Computed values

WC-type RuB by r²SCAN (remark: without LO-TO splitting) -> highest phonon wavenumber at q = 0 (without LO–TO splitting) 545 cm^-1
titanium niobium carbide (TiNb2C2) (Immm, orthorhombic) by GGA-PBEsol (remark: without LO-TO splitting) -> highest phonon wavenumber at q = 0 (without LO–TO splitting) 655 cm^-1